Simulation summary

Q: What does r2SCAN+rVV10 give for C2H6N4O2 in P21/c (remark: doubtful)?
A: The mean electron mass is 1.73 electron masses.

Q: What does r2SCAN give for SnIn2CaO6 in R-3?
A: The mean electron mass is 0.33 electron masses.

Q: What does r2SCAN give for Zn4CoY in F-43m (remark: doubtful: the gap is so narrow that the bands may be inverted)?
A: The mean electron mass is 0.77 electron masses.

Task: estimate the r2SCAN result for Al2LuLaO6 in P4/mmm (at 3 GPa).
Answer: mean electron mass 0.51 electron masses

Q: What does SCAN give for TaRb3Se4 in I-43m?
A: The mean electron mass is 0.90 electron masses.

Task: estimate the PBEsol result for Sr2Bi2O2Se3 in C2/m (-3% biaxial strain in the (001) plane).
Answer: mean electron mass 0.42 electron masses

Task: estimate the HSE06+D3(BJ) result for C10H24Cu2N4O8 in P-1 (remark: not the ground state; doubtful).
Answer: mean electron mass 5.44 electron masses

Q: What does r2SCAN give for Zn2GeTe4 in I-42m?
A: The mean electron mass is 0.47 electron masses.

Q: What does r2SCAN+rVV10 give for NiCaF6 in R-3 (remark: doubtful)?
A: The mean electron mass is 4.56 electron masses.

Task: estimate the SCAN result for Al5In2P3As4 in R3m (at 3 GPa).
Answer: mean electron mass 0.33 electron masses

Task: estimate the rVV10 result for C3H12AlN in R3m (+3.6% biaxial strain in the (11-20) plane, other dimensions held).
Answer: mean electron mass 1.68 electron masses

Task: estimate the PBEsol result for RhCsS2 in R3m.
Answer: mean electron mass 0.49 electron masses

Q: What does PBEsol give for GaInPt4Hf4Sb2 in I-4?
A: The mean electron mass is 0.77 electron masses.

Task: estimate the GLLB-SC result for SnZn4Te4Se in Cm.
Answer: mean electron mass 0.73 electron masses

Task: estimate the rev-vdW-DF2 result for zirconium trisulphide in P21/m (+6.75% shear strain between [001] and [010]).
Answer: mean electron mass 0.73 electron masses

Q: What does TASK give for Ac2SiCl2 in P-3m1?
A: The mean electron mass is 0.41 electron masses.